[rev-vdW-DF2+U] cesium trichlorocuprate(II) (CsCuCl₃) [P6₃/mmc]: total magnetic moment per atom = 0.2 μ_B/atom
[rigid-ion Morse (force field)] TiZrBa₂O₆ [Fm3̄m], -1% (001) biaxial strain: min. optical phonon freq. at Γ (imag. as negative) = 121.3 cm-1
[DFT-PBEsol] AlBiO₃ [R3m], constrained to the BiFeO₃ lattice: mean distance to the closest neighbouring atom = 1.957 Å, avg. NN distance at the Al site (6 neighbors) = 1.955 Å
[DFT-PBE] HgZnSeTe [R3m], -4.5% (101̄0) biaxial strain: atomic volume = 29 Å³ per atom